Calculated properties

According to HSE06 ΔSCF on r²SCAN geometries, a nearest-neighbor B_C–Vac_C pair in 4H-SiC in P63mc, hexagonal (4H polytype, charge +1, on the C site with 4 Si at 1.89 Å, atom: B with 4 Si at 1.87 to 1.95 Å, part of the defect) (remark: such values missed their lab check, which had only other elements) has a B 1s core-level binding energy shift relative to substitutional B on the Si site in charge state -1 of -2.85 eV.
At the PBEsol ΔSCF on r²SCAN geometries level, a nearest-neighbor O_N–Vac_N pair in zinc blende BN (charge 0, atom: B with 2 N at 1.69 Å and 1 B at 1.71 Å, 2.4 Å from the defect) (remark: such values missed their lab check, which had only other elements) shows a ΔBE(B 1s) vs. defect-free bulk of -1.82 eV.
According to PBEsol ΔSCF on r²SCAN geometries, B on Si's site next to S on O's site in alpha-quartz SiO2 in P3221 (charge -1, atom: B with 3 O at 1.44 Å and 1 S at 2.02 Å, part of the defect) (remark: such values missed their lab check, which had only other elements) has a B 1s core-level binding energy shift relative to substitutional B on the Si site in charge state -1 of -0.44 eV.
At the HSE06 ΔSCF on r²SCAN+rVV10 geometries level, a B atom (bonded to 3 Cl, and to O of the surface) of intact adsorbed BCl3 on (2×1)-reconstructed Si(100) surface with one Si–OH and one Si–H per dimer, all Si–OH on the same side of the row (coverage 0.85 × 10¹⁴ cm⁻²) (remark: not checked against measurements; at best metastable, as a reacted form is lower) shows an E_B(B 1s) − E_B(B 1s of B bonded to 3 Cl in gas-phase BCl3) of -2.43 eV.
According to r²SCAN ΔSCF, a nearest-neighbor B_Ge–P_Ge pair in diamond-cubic Ge (at the measured lattice, charge 0, atom: B with 1 P at 2.06 Å and 3 Ge at 2.17 Å, part of the defect) (remark: such values missed their lab check, which had only other elements; one k-point can split like atoms by about 0.3 eV) has a B 1s core-level binding energy shift relative to substitutional B on the Ge site in charge state -1 of 0.68 eV, an initial-state term of ΔE_B(B 1s) (reference: B on the Ge site, defect charge -1) of 0.64 eV and a final-state relaxation contribution to the B 1s BE shift (reference: B on the Ge sublattice at charge -1) of 0.04 eV.
According to r²SCAN ΔSCF, a nearest-neighbor B_Si–Vac_N pair in β-Si3N4 (charge 0, on the N site with 3 Si at 1.73 Å, atom: B with 3 N at 1.47 to 1.50 Å, part of the defect) (remark: such values missed their lab check, which had only other elements) has a B 1s core-level binding energy shift relative to substitutional B on the Si site in charge state -1 of 0.53 eV, an initial-state term of ΔE_B(B 1s) (reference: B on the Si site, defect charge -1) of 0.51 eV and a final-state relaxation contribution to the B 1s BE shift (reference: B on the Si sublattice at charge -1) of 0.02 eV.
According to r²SCAN ΔSCF on r²SCAN+rVV10 geometries, a B atom (bonded to 3 Cl, and to O of the surface) of intact adsorbed BCl3 on surface-hydroxylated m-HfO2(-111) (2.3 OH_t and 2.3 OH_br per nm²) (coverage 0.76 × 10¹⁴ cm⁻²) (remark: not checked against measurements; a bond of the surface opens) has an E_B(B 1s) − E_B(B 1s of B bonded to 3 Cl in gas-phase BCl3) of -2.11 eV, a ΔBE_initial(B 1s) vs. B bonded to 3 Cl in BCl3(g) of -0.75 eV and a core-hole screening part of the B 1s CLS relative to B coordinated to 3 Cl in an isolated BCl3 molecule of -1.36 eV.
According to r²SCAN ΔSCF on r²SCAN+rVV10 geometries, a B atom (in B2H6; bonded to 4 H) of reacted B2H6 (rearranged) on a-Al2O3 (7.2 OH/nm²) (coverage 0.90 × 10¹⁴ cm⁻²) (remark: not checked against measurements; one small patch, and a learned potential made the glass; the surface is metastable, as it has a lower form; other products may be lower) has a B 1s binding energy shift relative to B bonded to 4 H and B in gas-phase B2H6 of -3.21 eV, an initial-state contribution to the B 1s core-level shift relative to B bonded to 4 H and B in gas-phase B2H6 of -1.64 eV and a relaxation contribution to the B 1s chemical shift, referenced to boron bonded to 4 H and one B in the free B2H6 molecule of -1.57 eV.